First-principles data

non-crystalline SiO2 with OH, rearranged, then with added HCl at an areal density of 1.4 nm⁻², recoil ejection of SiCl(OH) from the surface, T = 0 K, supercell area 1.45 nm², outward normal recoil of the whole SiCl(OH) species, with its Si atom 2.65 Å deeper than the topmost atom and 2 Si–O bonds to the surface
functional: r2SCAN+rVV10 on r2SCAN geometries
remark: not checked against measurements; a learned potential made the glass
neutral SiCl(OH) removal energy at frozen geometry: 11.42 eV

initially bare β-Si3N4(10-10), then modified (added HF: 6.8 per nm²), recoil ejection of NH3 from the surface, centre-of-mass kick of NH3 away from the surface along its normal, not covalently bonded, N lying 0.69 Å below the highest atom, 1.32 nm² cell, 0 K
functional: PBEsol on r2SCAN geometries
remark: not checked against measurements
neutral NH3 removal energy at frozen geometry: 0.55 eV

(001) face of monoclinic HfO2, reconstructed while bare and then modified by replacing O with 2 F at 2.8 per nm², recoil ejection of HfF3 from the surface, whole HfF3 group kicked away from the surface along its normal, ligands shared with neighbours included, 4 Hf-O and 3 F-Hf surface bonds, Hf 1.60 Å below the topmost atom, 1.06 nm² slab cell at 0 K
functional: PBEsol on r2SCAN geometries
remark: not checked against measurements
neutral HfF3 removal energy at frozen geometry: 15.55 eV

chlorinated α-Al2O3(0001), with 5.1 terminal Cl and 5.1 bridging OH per nm², recoil ejection of Cl from the surface, outermost Cl atom with 1 Cl-Al bond to the surface, recoil along the outward surface normal, 1.37 nm² cell, 0 K
functional: RPBE on r2SCAN geometries
remark: not checked against measurements
energy cost of removing a neutral chlorine atom with all atomic positions fixed: 5.07 eV

initially bare Si(100), with buckled dimers (p(2×2)), then modified (added H: 10.2 per nm²), recoil ejection of H from the surface, kick along the outward normal to the H atom, which has 1 H-Si bond to the surface and is outermost, 1.18 nm² cell at 0 K
functional: PBEsol on r2SCAN geometries
remark: the same calculation in r2SCAN missed its lab check on differences between elements' cohesive energies
energy cost of removing a neutral hydrogen atom with all atomic positions fixed: 3.50 eV

initially clean Mo(110) with 1.2 S atoms added per nm², recoil ejection of MoS from the surface, kick along the outward normal to the group MoS as a whole with ligands that it shared with its neighbours, which has 10 Mo-Mo and 3 S-Mo bonds to the surface and whose Mo lies 1.66 Å below the highest atom, 0.84 nm² cell at 0 K
functional: PBEsol on r2SCAN geometries
remark: the same calculation in r2SCAN missed its lab check on differences between elements' cohesive energies
neutral MoS removal energy at frozen geometry: 12.96 eV

initially clean Al(111) with 3.6 O atoms added per nm², recoil ejection of Al from the surface, Al kicked along the outward surface normal, bonded to the surface by 6 Al-Al and 2 Al-O bonds, 0.61 Å beneath the topmost atom, 0.83 nm² supercell, T = 0 K
functional: r2SCAN+rVV10 on r2SCAN geometries
remark: the same calculation in r2SCAN missed its lab check on differences between elements' cohesive energies
energy cost of removing a neutral aluminum atom with all atomic positions fixed: 6.43 eV